Computed values

ZnSnSb2 (zinc tin antimonide) in P-42c by r2SCAN+rVV10 → mass per unit volume 5.72 g/cm^3, formation energy with respect to competing phases -27 meV atom⁻¹, cohesive energy Ec 2.77 eV/atom, DOS(EF) 0.01 per eV per atom [observed: ZnSnSb2 (sphalerite, F-43m): density 5.67 g/cm³]
CBi2 in P2/m by r2SCAN+rVV10 → mass per unit volume 9.00 g/cm^3, formation energy with respect to competing phases 39 meV atom⁻¹, cohesive energy Ec 4.23 eV/atom, DOS(EF) 0.09 per eV per atom
Pt9Si in P4/nmm by r2SCAN → mass per unit volume 19.32 g/cm^3, formation energy with respect to competing phases 10 meV atom⁻¹, cohesive energy Ec 5.81 eV/atom, DOS(EF) 1.38 per eV per atom
VO(AsO4) (vanadyl arsenate) in Cc by r2SCAN → mass per unit volume 3.34 g/cm^3, formation energy with respect to competing phases 72 meV atom⁻¹, cohesive energy Ec 4.90 eV/atom